Computed values

| crystal | symmetry | system | functional | remark | result |
|---|---|---|---|---|---|
| tetragonal (P42/nmc) ZrO2 with Ca on 6.25% of the cation sites and compensating vacancies on 3.12% of the O sites | - | stress-free, one quasi-random Zr30Ca2O62 cell | r2SCAN+rVV10 | - | density 5.857 g/cm³ |
| shorted parallel-plate capacitor made of (0001)-oriented WZ Al0.75Y0.25N and (111)-oriented, tantalum-terminated TaN electrodes | - | film thickness: 8 cation planes, alloy order: zigzag minority-cation chains, electrodes: rock-salt TaN strained to the film, interfaces: abrupt, single domain, plane order: tail to head of P | r2SCAN+rVV10 | not checked against measurements; the electrode is strained by up to 7.8%; an electrode reconstructed | mean cation Bader charge in cation plane 1 2.27 e; mean cation Bader charge in cation plane 2 2.28 e; mean cation Bader charge in cation plane 3 2.28 e; mean cation Bader charge in cation plane 4 2.28 e; mean cation Bader charge in cation plane 5 2.28 e; mean cation Bader charge in cation plane 6 2.28 e |
| Al2Y | #227 | Al_i defect | RPBE + dilute-defect thermodynamics | not checked against measurements; a host atom left its site as it relaxed | effective formation energy at low temperature (stoichiometric crystal) 3.56 eV |
| a-MgSiO3 | - | reaction Mg-O + HF → Mg-F + H-O of one molecule with one Mg-O bond, at one 2.02 Å bond picked for a low product, with the attacked Mg bonded to 5 O, and the leaving O to 1 Si and 2 Mg at angles of 91° and 137° to the bond, in the product | r2SCAN+rVV10 | a learned potential made the glass; other bonds change too | distance from the attacked Mg to the leaving O 3.50 Å; distance from the attacked Mg to the molecule's F 1.89 Å; distance from the molecule's F to the transferred H 5.28 Å; distance from the leaving O to the transferred H 0.99 Å |